Simulation summary

ferroelectric orthorhombic ZrO2
functional: LDA
theoretical band gap: 3.8 eV
experimental value: ZrO2 (phase not stated): band gap 5.7 eV (approximate)

SrGaSiH(11-20) surface (space group P3m1), thickness t = 8.4 Å
functional: r2SCAN
theoretical band gap: 0.7 eV

LiAg2Ga(110) surface (space group Fm-3m), thickness t = 6.8 Å
functional: PBEsol
theoretical band gap: 0.0 eV

C(110) surface (space group Fd-3m), H-terminated 15.1 Å slab
functional: HSE06@PBE
theoretical band gap: 2.7 eV
experimental value: bulk C (diamond, Fd-3m): band gap 5.48 eV (298 K)

GeSb2Se2Te2 (space group R3m)
functional: r²SCAN+rVV10
theoretical band gap: 0.4 eV

sanmartinite (ZnWO4), (001) surface plane, thickness t = 10.0 Å
functional: HSE06@PBE
theoretical band gap: 5.1 eV

AgPS3 (space group C2/m)
functional: PBE
theoretical band gap: 1.3 eV

Fe3Co2(010) surface (space group Fmmm), thickness t = 3.9 Å
functional: r2SCAN
theoretical band gap: 0.0 eV